First-principles data

Within optB88-vdW//r2SCAN+rVV10, 2,2,6,6-tetramethyl-3,5-heptanedione (enol) adsorbed on OH-terminated amorphous SiO2 (4.1 OH nm⁻²) (1.45 nm² supercell) (remark: not checked against measurements; one patch of a glass that a learned potential made; the slab has a lower form) is found to have a ΔE_ads for the molecularly adsorbed state (negative = stable) of -1.53 eV.